formula & system & method & remark & Sn 3d core-level binding energy shift relative to substitutional Sn on the Zn site in charge state +2 [eV] \\
\hline
zincite (ZnO) & S-for-O substitution next to a Sn-for-Zn substitution, charge +2, atom: Sn with 4 O at 2.00 to 2.15 Å and 1 S at 2.41 Å, part of the defect & PBEsol ΔSCF on r2SCAN geometries & such values missed their lab check, which had only other elements & -0.42 \\